* TaGeC2 (space group R3m): PET-OMat-S (machine-learned potential) bulk modulus 168 GPa